Q: What does r²SCAN+rVV10 give for Pca2₁ HfO2 with 3.12% Sr on cation sites, compensated by vacancies on 1.56% of O sites (biaxially strained (-1%) (111) film, single Hf31SrO63 SQS, coherent polarization reversal, O-crossing path through Pbcm (cation planes traversed))?
A: The transition-state volume per cation is 32.54 Å^3 and the computed bandgap energy (at the transition state) is 3.92 eV.

Q: What does r2SCAN meta-GGA give for a Si₂Ge≡Si• centre near the HfO2/SiO2/Si0.75Ge0.25(001) interface, Si0.75Ge0.25 pseudomorphically strained to Si (0.4 Å into the Si0.75Ge0.25 from interface 1, the upper (001) face of Si0.75Ge0.25 against SiO2, total charge 0, reaction: among the atoms of Si• + HF, a step that breaks Ge-Si, Hf-F and O-H and forms Si-F and Si-H) (remark: one path at one site in one model; not checked against measurements)?
A: The ΔEIS vs. DB⁰ + HF(g) is -1.92 eV, the EFS − E(DB⁰) − E(HF, gas) is -1.12 eV and the reaction energy ΔEr with non-interacting reactants and non-interacting products is 0.21 eV.

Task: estimate the ωB97M-V//ωB97X-D3(BJ) result for the gas-phase dissociative ionization e⁻ + Y(tBu)Cl2 → Y(tBu)Cl + Cl⁺ + 2 e⁻ (remark: not checked against measurements).
Answer: thermodynamic threshold (T = 0 K) 18.44 eV

Q: What does r2SCAN meta-GGA give for the (Mg(Ga)–B(Ga)) defect complex in wurtzite GaN in P63mc (charge -1, C1 symmetry, local vibrational mode: the 6th highest of 8, in a phonon gap)?
A: The fraction of the mode's kinetic energy localized on the defect's B atom is 0.20, the mode kinetic energy fraction on N at 1.59 Å from the defect's B is 0.20, the mode kinetic energy fraction on N at 1.69 Å from the defect's B is 0.14, the mode kinetic energy fraction on N at 1.71 Å from the defect's B is 0.12, the mode kinetic energy fraction on N at 1.67 Å from the defect's B is 0.11 and the squared amplitude of the normalized mass-weighted eigenvector on a Mg atom close to the defect is 0.03.